BaCdOS in P6₃mc, bands: hse06, direction: fastest, kelvin: 300, field: 100, length: 50; ensemble Monte Carlo (on r²SCAN's valleys corrected by HSE06); peak drift velocity v_p of electrons: 1.82 10⁷ cm/s; applied field needed to bring electrons to 90% of their highest drift velocity: 150 kV/cm; threshold field E_th for peak electron velocity: 200 kV/cm; drop in electron drift velocity from its peak to its value at twice the peak field: 33 %; electron v_d (100 kV/cm): 1.21 10⁷ cm/s; average carrier energy for electrons under a 100 kV/cm applied field: 0.074 eV